[r²SCAN+rVV10] Cs4PaSe4 in #121: site moments (Pa) = 0.79 μB
[r2SCAN] SrCuRuO6 in #5: volume = 13.3 Å³ per atom